Within r2SCAN+rVV10, the reaction Si-H* + InCl3 → Si-InCl2* + HCl (ligand exchange on a hydrogen-ended surface) on H:Si(100)-2×1 with both atoms of every dimer singly terminated (1.18 nm² cell) (remark: its k-points omit Γ, so the gap may be too wide) is found to have an E_HOMO − E_vac of the slab before the reaction step of -5.26 eV and a vacuum-referenced LUMO level of the slab prior to the reaction of -3.56 eV.